{"formula": "MgNb4O10", "sg": "P1, triclinic", "case": "calculated at 300 K", "xc": "r2SCAN meta-GGA", "heat-carrier mean free path (median) [nm]": 47, "median group velocity of heat-carrying phonons [km s⁻¹]": 3.6, "median relaxation time of heat-carrying phonons [ps]": 11}